First-principles data

Task: estimate the r²SCAN result for KAgNiO2 (space group Cccm, orthorhombic).
Answer: magnetic moment per atom 0.00 μB/atom

Task: estimate the PW91+U result for Ag2CoSnO4 (space group C2/m, monoclinic) (spins alternating (001) planes).
Answer: magnetic moment per atom 0.00 μB/atom

Task: estimate the PBE result for NaCl-type MnTe (remark: not the ground state).
Answer: magnetic moment per atom 2.25 μB/atom

Task: estimate the r²SCAN result for HfCrC (space group P3m1, trigonal).
Answer: magnetic moment per atom 0.53 μB/atom

Q: What does PBE give for ordered Ba0.5Sr0.5RuO3 (space group Imm2, orthorhombic) (+2.25% shear strain between [001] and [100])?
A: The magnetic moment per atom is 0.38 μB/atom.

Experiment gives BiFeO3 (perovskite) a saturation moment per atom of 0.01 μB (in a saturating field, 5 K, weak ferromagnetism of canted antiferromagnet, epitaxial film, SQUID magnetometry).
Task: estimate the HSE06 result for rhombohedral BiFeO3 (space group R3c) (at 3 GPa).
Answer: magnetic moment per atom 0.00 μB/atom

Q: What does rev-vdW-DF2 give for MgCu3O4 (space group Amm2, orthorhombic)?
A: The magnetic moment per atom is 0.11 μB/atom.

Q: What does r²SCAN give for MnCo6Pt (space group P4/mmm, tetragonal) (-0.75% biaxial strain in the (100) plane)?
A: The magnetic moment per atom is 1.84 μB/atom.

Q: What does PBE give for ordered Ba0.5Ca0.5VO3 (space group P4/mmm, tetragonal) (spins ferromagnetic) (remark: doubtful)?
A: The magnetic moment per atom is 0.05 μB/atom.

In the lab, Fe3O4 (Fd-3m) shows a saturation moment per atom of 0.57 μB (inverse spinel, 0 K, rounded value).
Q: What does PBE give for Fe3O4 (space group Fd-3m, cubic) (remark: not the ground state)?
A: The magnetic moment per atom is 0.86 μB/atom.

Q: What does r²SCAN give for Ni3Sb2O7 (space group Cmc21, orthorhombic)?
A: The magnetic moment per atom is 0.00 μB/atom.

Task: estimate the PBE result for TiOHCl (space group Pmm2, orthorhombic).
Answer: magnetic moment per atom 0.27 μB/atom

Task: estimate the PBE result for MnFeCo3Ni3 (space group R-3m, rhombohedral) (+1.6% biaxial strain in the (0001) plane).
Answer: magnetic moment per atom 1.44 μB/atom

Q: What does WC give for MnPtCoPd (space group P4mm, tetragonal) (remark: not the ground state)?
A: The magnetic moment per atom is 1.61 μB/atom.

Task: estimate the PBE+U result for LuZn4FeO7 (space group P63/mmc, hexagonal).
Answer: magnetic moment per atom 0.39 μB/atom

Q: What does PBEsol give for Co3Cu (space group I4/mmm, tetragonal)?
A: The magnetic moment per atom is 1.25 μB/atom.